DFT results

At the r2SCAN with spin-orbit coupling level, RbZn$_{2}$AsTe [I4mm] shows a valley splitting at the valence band maximum (r2SCAN) of 0.000 meV.
According to r2SCAN with spin-orbit coupling, K3RhH6F12 [R-3] has a valley splitting at the valence band maximum (r2SCAN) of 0.000 meV.
At the r2SCAN with spin-orbit coupling level, Bi$_{2}$InAlSe$_{6}$ (bismuth indium aluminum selenide) [P3m1] shows a valley splitting at the valence band maximum (r2SCAN) of 0.000 meV.
At the r2SCAN with spin-orbit coupling level, Hf$_{3}$SnO$_{8}$ (hafnium tin oxide) [P2] shows a valley splitting at the valence band maximum (r2SCAN) of 0.000 meV.
According to r2SCAN with spin-orbit coupling, Hg$_{2}$SnSe$_{4}$ (mercury tin selenide) [I-4] has a valley splitting at the valence band maximum (r2SCAN) of 0.000 meV.